Formula, Symmetry, Method, Formation energy [eV per atom]
Y2Fe3Co, "R-3m, #166", r2SCAN, -0.05
Li2FeF4, "P2_1/c, #14", r2SCAN+U, -2.87
Mg3Cu8Ga, "R3m, #160", r2SCAN, -0.10
CsCl-type LiPd, Pm-3m, r2SCAN, -0.39
Cs3Ag2ScF9, "P-3m1, #164", r2SCAN, -2.82
Y8NiIn3, "P6_3mc, #186", r2SCAN, -0.46
Ba3AlS5, I4/mcm, r2SCAN+rVV10, -1.99
Zr2CSe MAX phase, -, r2SCAN, -1.39
NbRh6Ga5, "Immm, #71", r2SCAN, -0.68
Ca3PtAu, "P2_1/c, #14", r2SCAN, -0.81
Ca2NiSn6, "Amm2, #38", r2SCAN, -0.37
La3Al2Sn3, "Cmcm, #63", r2SCAN, -0.70
MgAu4Bi5, "C2/m, #12", r2SCAN+rVV10, -0.04
Ac4BCl5, "Immm, #71", r2SCAN+rVV10, -1.92
TlAgNpSe3, "Cmcm, #63", r2SCAN+rVV10, -1.01
Sr3Fe2TcO9, "C2/m, #12", r2SCAN+U, -2.41
Ac(SeO4)Cl, "C2/m, #12", r2SCAN, -1.98
YNiCuSn, "F-43m, #216", r2SCAN, -0.41
LaAu9Zn3, "C2/m, #12", r2SCAN, -0.38
Sr3Ca2Si2N6, C2/c, r2SCAN, -1.29
La3Sb2As, "Immm, #71", r2SCAN+rVV10, -1.60
CsRbAuBr, "R3m, #160", r2SCAN+rVV10, -1.09
LaAgPoS, R-3m, r2SCAN+rVV10, -1.35
NbPt3Zn2, "P4/mmm, #123", r2SCAN, -0.67